Simulation summary

* CHC(C)O adsorbed on Mo(111): rev-vdW-DF2 shortest C–Mo bond length between adsorbate and surface 2.10 Å, shortest O–Mo bond length between adsorbate and surface 2.17 Å, longest C-C bond length in the adsorbate 1.47 Å, d_C–H of the adsorbed species 1.10 Å, d_C–O of the adsorbed species 1.39 Å